{"compound": "In₂Ti₂O₇(311) surface", "space_group": "Fd3̄m", "method": "DFT-r2SCAN", "remark": "perhaps lowered by a distortion", "surface energy [J/m²]": 1.12}
{"compound": "GeAsTe₃(201̄) surface", "space_group": "P2₁/m", "method": "r2SCAN+rVV10", "surface energy [J/m²]": 0.28}
{"compound": "Cd3BeS4", "space_group": "Pmn21", "system": "(010) surface", "method": "DFT-r2SCAN", "surface energy [J/m²]": 0.43}
{"compound": "Sc₂Fe₃Si(101̄2) surface", "space_group": "P6₃/mmc", "method": "DFT-r2SCAN", "surface energy [J/m²]": 2.01}
{"compound": "YGe2", "space_group": "Cmmm", "system": "(061) surface", "method": "DFT-PBEsol", "surface energy [J/m²]": 0.87}
{"compound": "TlPr3O6", "space_group": "Cmc21", "system": "(110) surface", "method": "DFT-r2SCAN", "surface energy [J/m²]": 0.95}
{"compound": "YMoN₂(201̄) surface", "space_group": "P1̄", "method": "DFT-r2SCAN", "surface energy [J/m²]": 1.13}
{"compound": "Ho5SiS5", "space_group": "C2/m", "system": "(101) surface", "method": "DFT-r2SCAN", "surface energy [J/m²]": 0.73}
{"compound": "BaIn₂Sb₄(001) surface", "space_group": "Pnma", "method": "DFT-r2SCAN", "surface energy [J/m²]": 0.32}
{"compound": "Hf₂CuGe₄(021) surface", "space_group": "Cmcm", "method": "DFT (LDA)", "surface energy [J/m²]": 1.78}
{"compound": "Cu5GeP", "space_group": "P4/mmm", "system": "(112) surface", "method": "DFT-r2SCAN", "surface energy [J/m²]": 0.96}
{"compound": "Sc₉Cd₃O₂(011̄1) surface", "space_group": "P3̄m1", "method": "DFT-r2SCAN", "surface energy [J/m²]": 1.33}
{"compound": "Ba₃CrS₅(0001) surface", "space_group": "P6₃/mcm", "method": "DFT-r2SCAN", "surface energy [J/m²]": 0.65}
{"compound": "MgCd3S4", "space_group": "Pmn21", "system": "(120) surface", "method": "r2SCAN+rVV10", "surface energy [J/m²]": 0.60}
{"compound": "titanium disulfide (TiS₂)", "space_group": "R3̄m", "system": "(0001) facet", "method": "r2SCAN+rVV10", "surface energy [J/m²]": 0.11}
{"compound": "calcium orthostannate (Ca₂SnO₄)", "space_group": "Pbam", "system": "(101) facet", "method": "r2SCAN+rVV10", "surface energy [J/m²]": 1.35}